DFT results

Compound, Symmetry, Functional, Nearest neighbours (Cd–S) [Å], Nearest neighbours (Er–S) [Å]
Er2CdS4, Fd-3m, r2SCAN meta-GGA, 2.56, 2.71